DFT results

At the transition-state theory on r2SCAN+rVV10 level, bis(cyclopentadienyl)ruthenium adsorbed on a full inhibitor layer of trimethoxy(propyl)silane (bound by Si(nPr)(OMe)3 + H* → SiC5H13O2* + CH4O; 2.8 per nm²) on amorphous SiO2 with 4.1 OH per 100 Å² of surface (1.45 nm² surface unit cell, gas-phase pressure of 10 Pa) (remark: not checked against measurements; one patch of a glass that a learned potential made; the slab has a lower form; with estimated vibrations) shows a log10 of the equilibrium fractional coverage by the intact molecule, ignoring reactions (250 °C) of -8.3.
According to transition-state theory on rev-vdW-DF2//r2SCAN+rVV10, tetrakis(dimethylamido)hafnium adsorbed on a full inhibitor layer of iodoethane (bound by EtI → C2H4* + I* + ½ H2; 2.7 per nm²) on W (110), bare (1.48 nm² surface unit cell, gas-phase pressure of 10 Pa) (remark: not checked against measurements; with estimated vibrations) has a log10 of the equilibrium fractional coverage by the intact molecule, ignoring reactions (250 °C) of -9.6.